Calculated properties

MnFe5Ni6 (Cmmm) | r2SCAN meta-GGA | Fe–Fe nearest-neighbor distance: 2.48 Å | minimum Fe–Ni interatomic distance: 2.48 Å | minimum Mn–Ni interatomic distance: 2.51 Å
W2Al5 (P4/mbm) | r2SCAN meta-GGA | Al–Al nearest-neighbor distance: 2.68 Å | minimum W–Al interatomic distance: 2.69 Å
Li₂UV₂S₆ (C2/m, no. 12) | r2SCAN meta-GGA | minimum V–S interatomic distance: 2.43 Å | minimum Li–S interatomic distance: 2.54 Å | minimum U–S interatomic distance: 2.62 Å
CsTlSb (P1̄, no. 2) | r²SCAN+rVV10 | Sb–Sb nearest-neighbor distance: 2.87 Å | minimum Tl–Sb interatomic distance: 3.13 Å | minimum Cs–Tl interatomic distance: 3.75 Å
KErP₄O₁₂ (P2₁, no. 4) | r2SCAN meta-GGA | minimum P–O interatomic distance: 1.48 Å | minimum Er–O interatomic distance: 2.25 Å | minimum K–O interatomic distance: 2.74 Å
C3F4 (Pbcn) | r²SCAN+rVV10 | minimum C–F interatomic distance: 1.30 Å
BaMg₂Al (Cmcm, no. 63) | r2SCAN meta-GGA | minimum Mg–Al interatomic distance: 2.89 Å | minimum Ba–Al interatomic distance: 3.55 Å
YSc₂Mg₂ (Cmcm, no. 63) | r2SCAN meta-GGA | minimum Sc–Mg interatomic distance: 3.11 Å | minimum Y–Mg interatomic distance: 3.22 Å
Sr₆PtAg₂N (P2₁/c, no. 14) | r2SCAN meta-GGA | minimum Sr–N interatomic distance: 2.63 Å | minimum Sr–Pt interatomic distance: 2.99 Å | minimum Sr–Ag interatomic distance: 3.28 Å
Nb₅Cr₄Mn (P4/mmm, no. 123) | r2SCAN meta-GGA | minimum Nb–Mn interatomic distance: 2.66 Å | minimum Nb–Cr interatomic distance: 2.68 Å
Zr₃Fe₈Ga (P3m1, no. 156) | r2SCAN meta-GGA | Fe–Fe nearest-neighbor distance: 2.46 Å | minimum Fe–Ga interatomic distance: 2.83 Å | minimum Zr–Fe interatomic distance: 2.84 Å
Sc₃RhPd₂Sn₃ (P6̄2m, no. 189) | r2SCAN meta-GGA | minimum Rh–Sn interatomic distance: 2.70 Å | minimum Pd–Sn interatomic distance: 2.76 Å | minimum Sc–Pd interatomic distance: 2.91 Å
NaDyIn₂Cl₆ (R3, no. 146) | r²SCAN+rVV10 | minimum Dy–Cl interatomic distance: 2.61 Å | minimum Na–Cl interatomic distance: 2.70 Å | minimum In–Cl interatomic distance: 3.19 Å
Ba₅Au₅Zn₂ (C2/m, no. 12) | r2SCAN meta-GGA | minimum Au–Zn interatomic distance: 2.61 Å | Au–Au nearest-neighbor distance: 3.31 Å | minimum Ba–Au interatomic distance: 3.37 Å | minimum Ba–Zn interatomic distance: 3.42 Å
HoYNBr₃ (C2/m, no. 12) | r²SCAN+rVV10 | minimum Ho–N interatomic distance: 2.21 Å | minimum Y–N interatomic distance: 2.30 Å | minimum Ho–Br interatomic distance: 2.86 Å | minimum Y–Br interatomic distance: 2.93 Å
C₂₀H₈F₁₀O₄ (P1̄, no. 2) | r²SCAN+rVV10 | minimum C–H interatomic distance: 1.08 Å | minimum C–O interatomic distance: 1.22 Å | minimum C–F interatomic distance: 1.33 Å | C–C nearest-neighbor distance: 1.35 Å
HfZrRu (I4mm, no. 107) | r2SCAN meta-GGA | minimum Hf–Ru interatomic distance: 2.79 Å | minimum Zr–Ru interatomic distance: 2.83 Å
ZrPtCuAl (F-43m) | r2SCAN meta-GGA | minimum Cu–Al interatomic distance: 2.74 Å | minimum Pt–Al interatomic distance: 2.74 Å | minimum Zr–Pt interatomic distance: 2.74 Å
Cu₂GeS₃ (copper germanium sulphide) (P31m, no. 157) | r2SCAN meta-GGA | minimum Ge–S interatomic distance: 2.20 Å | minimum Cu–S interatomic distance: 2.23 Å
ordered HgTe₀.₈Se₀.₂ (R3m, no. 160) | r²SCAN+rVV10 | minimum Hg–Se interatomic distance: 2.66 Å | minimum Hg–Te interatomic distance: 2.81 Å
KBaTaS₄ (P2₁/m, no. 11) | r²SCAN+rVV10 | minimum Ta–S interatomic distance: 2.26 Å | minimum Ba–S interatomic distance: 3.15 Å | minimum K–S interatomic distance: 3.22 Å
LaB₂C (R3̄m, no. 166) | r2SCAN meta-GGA | minimum B–C interatomic distance: 1.49 Å | minimum La–C interatomic distance: 2.59 Å
K₆MgTe₄ (P6₃mc, no. 186) | r²SCAN+rVV10 | minimum Mg–Te interatomic distance: 2.82 Å | minimum K–Te interatomic distance: 3.41 Å
Ca3Rh4Sn2 (C2/m) | r2SCAN meta-GGA | Rh–Rh nearest-neighbor distance: 2.59 Å | minimum Rh–Sn interatomic distance: 2.62 Å | minimum Ca–Rh interatomic distance: 2.93 Å
La12SnGe5 (Immm) | r2SCAN meta-GGA | Ge–Ge nearest-neighbor distance: 2.54 Å | minimum La–Ge interatomic distance: 3.08 Å | minimum La–Sn interatomic distance: 3.48 Å
ScCoNiSi₂ (I4̄m2, no. 119) | r2SCAN meta-GGA | minimum Co–Si interatomic distance: 2.25 Å | minimum Ni–Si interatomic distance: 2.25 Å | minimum Sc–Si interatomic distance: 2.93 Å
La₂Pt₄GaGe₃ (P4̄m2, no. 115) | r2SCAN meta-GGA | minimum Pt–Ge interatomic distance: 2.48 Å | minimum Pt–Ga interatomic distance: 2.54 Å | minimum La–Ga interatomic distance: 3.32 Å
Yb₃Ni₇B₂ (P6₃/mmc, no. 194) | r2SCAN meta-GGA | minimum Ni–B interatomic distance: 2.01 Å | Ni–Ni nearest-neighbor distance: 2.49 Å | minimum Yb–Ni interatomic distance: 2.88 Å
CsHg3F9 (P6/mmm) | r2SCAN meta-GGA | minimum Hg–F interatomic distance: 2.15 Å | minimum Cs–F interatomic distance: 3.51 Å
C₇H₈O (P2₁, no. 4) | r²SCAN+rVV10 | minimum H–O interatomic distance: 0.99 Å | minimum C–H interatomic distance: 1.08 Å | C–C nearest-neighbor distance: 1.39 Å
NaSm₂CuS₄ (Cmcm, no. 63) | r2SCAN meta-GGA | minimum Cu–S interatomic distance: 2.33 Å | minimum Sm–S interatomic distance: 2.75 Å | minimum Na–S interatomic distance: 2.99 Å
Sr₂MgAu₃Sb₄ (P4̄m2, no. 115) | r²SCAN+rVV10 | minimum Au–Sb interatomic distance: 2.65 Å | minimum Mg–Sb interatomic distance: 2.85 Å | minimum Sr–Au interatomic distance: 3.55 Å